Computed values

r2SCAN+rVV10 gives ordered GaSb0.5As1.5 (space group R3m) (spin polarization neglected) a volume of 23.6 Å³ per atom. GGA-PBEsol gives Lu3Fe2Si3 (space group Cmcm) a volume of 16.5 Å³ per atom.